Computed values

[LAK + Landauer transport] (120) twin in C54-TiSi₂, axes labelled so that a < b < c (remark: the same calculation in r2SCAN missed its lab check on pure metals' clean boundaries; a lower structure may exist): resistance–area product (RA) = 1.98 fΩ m², average reflection probability R = 55.9 %, area-normalised Landauer conductance, G/A = 0.2818 ×10¹⁵ S/m²
[DFT-r2SCAN] wurtzite GaN with Mg on 16.7% of the cation sites and Zr on 16.7% of the cation sites, (0001) film at +2% biaxial strain, one quasi-random Ga32Mg8Zr8N48 cell (remark: not checked against measurements): static relative permittivity ε_r normal to c at constant strain = 11.31, ε_33^S (static) = 14.87
[ωB97X-D3(BJ)] gas-phase silylation TS for MoO₂Br₂ + SiH₂Cl₂ → MoO₂(SiHCl₂)Br + HBr, on the singlet potential energy surface: bond-breaking Mo···Br distance = 2.74 Å, Mayer bond order (MBO) of the Mo–Br bond being broken = 0.53, bond-breaking H···Si distance = 2.03 Å, Mayer bond order (MBO) of the H–Si bond being broken = 0.12, length of the developing molybdenum–silicon bond = 2.64 Å, Mayer bond order (MBO) of the Mo–Si bond being formed = 0.72
[r2SCAN-D4//PBE0-D3(BJ)] gas-phase reaction CoHF → Co + HF (remark: not checked against measurements): ΔH(298 K) of reaction = 181.5 kJ/mol
[PBEsol on HSE06 geometries] HfO₂ (#29), vacancy-vacancy pair (VO–VO), charge +1, spin 1/2, on the O site with 3 Hf at a mean 2.10 Å and the O site with 4 Hf at a mean 2.18 Å, about C1 symmetry, nucleus: Hf with 6 O at 2.04 to 2.22 Å, 6.5 Å from the atom with the most spin (remark: hardly checked against measurements for such a metal; the electron may be partly the host's own; the orbital term is left out, and may be large; the isotropic part lacks core polarization): isotropic hyperfine coupling constant of ¹⁷⁷Hf = 37.8 MHz, axial part (A∥ − A_iso)/2 of the ¹⁷⁷Hf hyperfine tensor = 4.87 MHz
[PBEsol ΔSCF on r2SCAN geometries] c-Si, Al at an interstitial site (Alᵢ), charge +1, atom: Si with 4 Si at 2.36 to 2.42 Å and 1 Al at 2.48 Å, 2.5 Å from the defect (remark: such values missed their lab check; one k-point can split like atoms by about 0.3 eV; the frozen core may make Si's shifts 10 to 20% too large): Si 2p BE shift vs. pristine crystal = 0.63 eV
[DFT-r2SCAN] amorphous InZnO_x (In/Zn = 1/2), O atom (bonded to 1 In and 3 Zn; 2.94 Å from the defect) at an O vacancy holding one H (charge +1; as H on metal; the missing O was bonded to 3 In and 1 Zn; nearest metals Zn at 2.1 Å, In at 2.1 Å, In at 2.6 Å, In at 3.1 Å and In at 3.2 Å) (remark: such values missed their lab check; a learned potential made the glass): C_Q(¹⁷O) = 1.00 MHz, electric field gradient asymmetry parameter = 0.89
[ωB97M-V/C-PCM//B3LYP-D4] SiH₂(SiH₃)-SiH₃ + HF + AcOH (aqueous Si–Si cleavage, Si cluster model), 3 more waters included explicitly, 1 mol dm⁻³ etchant with its components already associated, proceeds associatively (remark: this method missed its lab check; the change with temperature is unreliable): common logarithm of the transition-state theory (TST) rate per bond per second with 1 molar pre-associated etchant at 80 °C = -5.2
[DFT-r2SCAN] ordered PbZr₀.₅Ti₀.₅O₃ (#160), Sn substituting for Pb (SnPb), Wyckoff 3a site, 9-fold coordinated by O, mean neighbour distance 2.77 Å: tin Bader net charge at a total defect charge of +2 = 2.42 e, tin Bader net charge at a total defect charge of 0 = 1.42 e
[B2GP-PLYP-D3(BJ)//ωB97X-D3(BJ)] Cl-atom loss on electron ionization of gaseous YCl₂(SH) (products: YCl(SH)⁺ + Cl + 2 e⁻) (remark: not checked against measurements): E_th (thermochemical, 0 K) = 11.68 eV
[r2SCAN+rVV10] otherwise clean Si(001)-2×1 with one P atom in the nearest like top site not bonded to the site, reaction SiH2* → SiH* + H* (decomposition of an adsorbed fragment; the group's H moves to a surface Si atom that is bonded to its site) bridging neighbouring atoms of two dimers in one row (Si and Si), 2.36 nm² supercell (remark: this method missed its lab check on barriers): forward reaction barrier, E_a,fwd = 1.04 eV
[r2SCAN+rVV10] a-SiO₂ (4.1 OH/nm²), reaction O-H* + Hf(MeCp)2Me2 → O-Hf(MeCp)2Me* + CH4 (Hf(MeCp)2Me2 = dimethylbis(methylcyclopentadienyl)hafnium) at a full inhibitor layer of acetic acid (bound by AcOH + OH* → C2H3O2* + H2O; 3.4 per nm²), surface cell area 1.45 nm² (remark: one patch of a glass that a learned potential made; the slab has a lower form): Bader net atomic charge of the reacting O at the saddle point = -1.52 e, Bader net atomic charge of the reacting H at the saddle point = 0.51 e, Bader net atomic charge of the reacting Hf at the saddle point = 2.24 e, Bader net atomic charge of the reacting C at the saddle point = -0.49 e
[DFT-r2SCAN] CoAl (#221), interstitial F diffusion, at the top of the highest barrier on the 3D diffusion pathway, 2 Al and 3 Co neighboring F (remark: run without spin, though r2SCAN would give the crystal moments): lower vibrational energy ħω of F perpendicular to the migration path (host atoms fixed) = 38 meV, higher vibrational energy ħω of F perpendicular to the migration path (host atoms fixed) = 76 meV
[rev-vdW-DF2] single arsenic solute atom on a substitutional site 4.6 Å below the (110) surface of niobium (remark: this method missed its lab check on pure metals): reaction energy of As-for-Nb substitution by AsH₃ gas, with 3/2 H₂(g) and solid Nb as by-products = -1.92 eV
[DFT (LDA)] wurtzite AlN with La on 16.7% of the cation sites, (0001) film at +1% biaxial strain, one quasi-random Al40La8N48 cell, lowest unconstrained path found for polarization reversal in 48 formula units (remark: not checked against measurements): energy barrier for polarization reversal = 47.8 meV per formula unit
[transition-state theory on r2SCAN+rVV10] hydrogenated amorphous silicon carbide (SiC:H) with 42% H (modelled as Si40C44H60), reaction Si-CH3 + NH3 → Si-NH2 + CH4 of one molecule with one Si-CH3 bond, at one 1.85 Å bond picked for a low transition state, with the attacked Si bonded to 4 C, and the leaving C to 3 H and 1 Si at angles of 105°, 111° and 116° to the bond (remark: not checked against measurements; the glass is a bond-switching model; no tunnelling or back reaction): log10 of the pre-exponential factor in s⁻¹ at 900 °C, including the zero-point contribution = 12.1
[ωB97M-V//ωB97X-D3(BJ)] splitting of gaseous NiS⁻ into a neutral nickel atom and a singly charged sulfur anion (remark: not checked against measurements; a ground state's spin is unsure): dissociation energy (T = 0 K) = 3.08 eV
[RPBE//rev-vdW-DF2] O₂_ads on ruthenium (101̄5) (remark: the same calculation in rev-vdW-DF2 missed its lab check on binding energies; some starts fell apart, so it may be short-lived): G_ads (harmonic), 10 Pa, 200 °C = -1.05 eV, G_ads (harmonic), 10 Pa, 300 °C = -0.81 eV, G_ads (harmonic), 10 Pa, 400 °C = -0.57 eV
[ωB97X-D3(BJ)] gaseous BH(OtBu)⁻, singlet, anion of: (tert-butoxo)hydridoboron: zero-point energy correction = 3.679 eV
[r2SCAN+rVV10] (0001) surface of β-Si₃N₄ covered by 6.0 NH₂ and 6.0 NH per nm², reaction N-SiCl3* + H → N-SiCl2* + HCl (ligand's removal by a hydrogen atom; following N-H* + SiCl4 → N-SiCl3* + HCl; the grafted Si is bonded to one NH of the surface), 1.50 nm² supercell: d(H–Cl) at the TS (bond formed) = 1.49 Å, TS bond length of the Si–Cl bond that is cleaved = 2.39 Å, ν_i(TS), lower bound = 300 cm-1
[B2GP-PLYP-D3(BJ)//ωB97X-D3(BJ)] gaseous CoCl2(NH3), name: amminedichlorocobalt (remark: not checked against measurements): vertical ionization potential = 9.60 eV, AIE = 9.26 eV, vertical EA = 1.57 eV, AEA (anion consists of loosely bound fragments) = 1.83 eV, vertical detachment energy of the anion (weakly bound fragments) = 3.00 eV
[ωB97X-D3(BJ)] gaseous TiCl2Br2, name: dibromodichlorotitanium: zero-point energy correction = 0.141 eV, lowest vibrational frequency in the harmonic approximation = 83 cm-1, highest vibrational frequency in the harmonic approximation = 521 cm-1
[DFT-r2SCAN] cubic perovskite SrTiO₃, Cr at an interstitial site (Crᵢ) (remark: a lower state may be missing): number of unpaired electrons (q = +6) = 0.0, number of unpaired electrons (q = +5) = 1, number of unpaired electrons (q = +4) = 2, number of unpaired electrons (q = +3) = 3, number of unpaired electrons (q = +2) = 4, Cr local moment for q = +5 (PAW sphere) = 0.95 Bohr magnetons
[ωB97X-D3(BJ)] transition state of the gas-phase oxygen transfer Rh(acac)(CO) + N2O → RhO(acac)(CO) + N2, singlet path; acac: acetylacetonate (remark: spin-contaminated): imag. freq. (abs. value) = 770 cm-1, Rh–N distance for the extra bond between the two reactants = 2.87 Å, order of the additional rhodium-nitrogen bond between the two reacting species from Mayer analysis = 0.12, Hirshfeld fragment charge (first reactant) = 0.21 e, magnitude of the net spin population on the first reactant's atoms = 0.56
[DFT-r2SCAN] reduced-density amorphous InGaZnO₄ (ρ = 5.53 g cm⁻³), In atom (bonded to 4 O; to 5 O without the defect; 2.89 Å from the defect) at interstitial H (charge -1; as a hydroxyl; nearest metals Zn at 2.4 Å, Zn at 2.4 Å, Ga at 2.5 Å, In at 2.9 Å and Ga at 2.9 Å) (remark: not checked against measurements; a learned potential made the glass; metals trap two of the electrons, and in HSE06 such forms are almost never as stable as charge +1; includes a lasting rearrangement of the glass; without the cell's charged background, about 0.2 eV higher per unit of positive charge; with the core hole its sign may differ): ΔE_B(In 1s, initial state) with respect to the pristine-film In average = 0.57 eV, initial-state indium 1s core-electron binding energy minus that of the same atom without the defect = 0.71 eV
[r2SCAN+rVV10] bare anatase TiO₂(101) surface, etch step *TiF + HF(g) → *TiF-F + H (on 1 O) (HF splitting its H-F bond; once the site has reacted with 1 HF), 1.16 nm² supercell: QTAIM charge of the reacting Ti atom in the transition state = 2.38 e, QTAIM charge of the reacting O atom in the transition state = -1.23 e, QTAIM charge of the reacting F atom in the transition state = -0.76 e, QTAIM charge of the reacting H atom in the transition state = 0.68 e
[DFT-r2SCAN] a-InGaZnO (In:Ga:Zn = 2:1:2), O atom (bonded to 2 In, 1 Ga and 1 Zn; 3.17 Å from the defect) at interstitial H (charge -1; as H on metal; nearest metals Zn at 1.6 Å, Zn at 1.7 Å, Ga at 2.8 Å, Zn at 3.3 Å and Ga at 3.3 Å) (remark: such values missed their lab check; a learned potential made the glass; usually not the lowest form at this charge): C_Q(¹⁷O) = -1.82 MHz, electric field gradient asymmetry parameter = 0.33
[ωB97X-D3(BJ)] gaseous AsOF2⁻, singlet, anion of: difluorooxoarsenic: zero-point energy correction = 0.181 eV
[RPBE] the Σ3 (22-1)/(001)[1-10] asymmetric tilt grain boundary in CsCl-type RhAl (remark: not checked against measurements): work of separation per unit area = 2.94 J m-2
[HSE06 on r2SCAN geometries] heavily beryllium-doped InP (F-43m, 1.2×10²¹ dopant atoms/cm³ on 6.25% of the indium sites), neutral dopant repeated periodically, cell clamped at the dopant-free r2SCAN+rVV10 lattice, SO coupling ignored (remark: not checked against measurements): E_V − E_F (undoped host with the same number of holes in jellium) = 0.289 eV
[r2SCAN+rVV10//rev-vdW-DF2] the reaction MoO2(NH2)Br2* → MoO2Br2* + NH2* on Mo/N-terminated β-Mo2N(001) (remark: the same calculation in rev-vdW-DF2 missed its lab check; further bonds break past the saddle): intrinsic activation energy of the surface step, from the adsorbed reactant = 0.60 eV
[DFT-HSE06] oxygen interstitial near the heterointerface of an amorphous HfO₂ film on amorphous InGaZnO₄, 0.5 Å into the amorphous HfO2 from interface 1, bonded to 1 O + 1 Zn at charge +2, bonded to 1 Hf + 1 In + 1 Zn at charge -2 (remark: one site in one model; its depth differs with its charge): net spin magnetic moment in charge state +1 = 1 Bohr magnetons, nearest-neighbor distance of the O atom, to O, charge state +1 = 1.292 Å, IAO-based partial atomic charge on O at total charge +1 = -0.29 e, highest Hirshfeld atomic spin density, on O, q = +1 = 0.49 Bohr magnetons